First-principles data

the scandium selenide Sc5Se2 (C2/c, no. 15) was studied in r2SCAN meta-GGA, where its DOS(EF) equals 0.94 per eV per atom.

Within r2SCAN meta-GGA, Sr2Fe2Ge2C (C2/m, no. 12) is found to have a ρ × λ (worst axis) of 61.2 ×10⁻¹⁶ Ω m².